First-principles data

B2Al5P7 [R3m] (under 2 GPa pressure) was studied in DFT (PBEsol), where its hole eff. mass (directional harmonic avg.) equals 0.362 m_e.
SnGe3Se3Te [Pm] (+1.2% biaxial strain in the (001) plane) was studied in r2SCAN+rVV10, where its hole eff. mass (directional harmonic avg.) equals 0.440 m_e, its ΔE vs. the undeformed cell equals 1.598 meV atom⁻¹ and its avg. in-plane stress (+ = tension) equals 0.888 GPa.
K2ScTlCl6 [R3] (R3-ordered, unlike-pair fraction 80%) was studied in DFT (PBEsol), where its hole eff. mass (directional harmonic avg.) equals 1.441 m_e and its energy difference ΔE with respect to the R3 arrangement having 100% dissimilar-atom pairs equals -1.385 meV atom⁻¹.
Within rev-vdW-DF2, H2TeNF5 [P2_1] (under 1.5 GPa pressure) is found to have a hole eff. mass (directional harmonic avg.) of 4.170 m_e.
Within r2SCAN+D3(BJ), C5H5NO [P4_12_12] is found to have a hole eff. mass (directional harmonic avg.) of 3.645 m_e.
Cs2AuAs [Cmcm] was studied in TASK, where its hole eff. mass (directional harmonic avg.) equals 1.249 m_e.
Within DFT-LDA, NbS2H [R3m] is found to have a hole eff. mass (directional harmonic avg.) of 1.018 m_e, an arithmetic mean of the Voigt and Reuss shear moduli of 43.49 GPa, a polycrystalline Young's modulus (Hill) of 106.4 GPa, an elastic stiffness constant C11 of 252.4 GPa and an elastic stiffness constant C12 of 78.82 GPa.
ordered BiSe1.5S0.5 [Cm] was studied in r2SCAN+D3(BJ), where its hole eff. mass (directional harmonic avg.) equals 0.287 m_e.
Within r2SCAN+D3(BJ), S [P2_1/c] (remark: doubtful) is found to have a hole eff. mass (directional harmonic avg.) of 1.591 m_e.
α-CF4 [C2/c] was studied in rVV10 (remark: doubtful), where its hole eff. mass (directional harmonic avg.) equals 7.863 m_e.
Within r2SCAN meta-GGA, Cs2Rb2HgSb2 [R-3m] (+2% equibiaxial strain in (0001)) is found to have a hole eff. mass (directional harmonic avg.) of 1.319 m_e, a ΔE vs. the undeformed cell of 2.650 meV atom⁻¹ and an avg. in-plane stress (+ = tension) of 0.407 GPa.
Li7TaO6 [R3] (+1% biaxial strain in the (10-10) plane) was studied in r2SCAN meta-GGA, where its hole eff. mass (directional harmonic avg.) equals 1.223 m_e, its ΔE vs. the undeformed cell equals 0.878 meV atom⁻¹ and its avg. in-plane stress (+ = tension) equals 2.013 GPa.
Ca2UP2O10 [C2/m] was studied in r2SCAN meta-GGA (remark: doubtful), where its hole eff. mass (directional harmonic avg.) equals 3.692 m_e.
Within r2SCAN meta-GGA, Fr3NaBrCl3 [Amm2] (remark: doubtful) is found to have a hole eff. mass (directional harmonic avg.) of 1.469 m_e.
C4H12Br4FeAs [F-43m] was studied in r2SCAN+D3(BJ), where its hole eff. mass (directional harmonic avg.) equals 1.187 m_e and its largest single-site spin moment (m_max) equals 3.860 Bohr magnetons.
Within r2SCAN+D4, C16H6S6 [C2/c] (under 2 GPa pressure) is found to have a hole eff. mass (directional harmonic avg.) of 1.031 m_e.
Within HSE06 hybrid DFT, RbCrSe2O8 [P-3] (constrained to the RbCrS2O8 lattice) (remark: doubtful) is found to have a hole eff. mass (directional harmonic avg.) of 5.938 m_e.
Within r2SCAN meta-GGA, Ca4Zr3TiO12 [P4/mmm] (under 2 GPa pressure) is found to have a hole eff. mass (directional harmonic avg.) of 1.386 m_e.
Y2O2Te [I4/mmm] (+2% biaxial strain in the (110) plane) was studied in EV93, where its hole eff. mass (directional harmonic avg.) equals 0.446 m_e.
Within GLLB-SC, CSe2 [Pa-3] (under 0.5 GPa pressure) is found to have a hole eff. mass (directional harmonic avg.) of 1.123 m_e.
CS14 [R-3m] (under 3 GPa pressure) was studied in rVV10, where its hole eff. mass (directional harmonic avg.) equals 2.172 m_e.
Within rVV10, C4H4TlI3N2 [P-1] (remark: doubtful) is found to have a hole eff. mass (directional harmonic avg.) of 3.111 m_e.
CdI2-type HfSe2 (uniaxially strained by +1.5% along [0001]) was studied in vdW-DF2, where its hole eff. mass (directional harmonic avg.) equals 0.282 m_e, its ΔE vs. the undeformed cell equals 0.481 meV atom⁻¹ and its uniaxial stress (tension positive) equals 0.380 GPa.
Within r2SCAN meta-GGA, K6ZnCdH10 [I-42m] (+1% equibiaxial strain in (001)) is found to have a hole eff. mass (directional harmonic avg.) of 2.174 m_e, a ΔE vs. the undeformed cell of 0.186 meV atom⁻¹ and an avg. in-plane stress (+ = tension) of 0.284 GPa.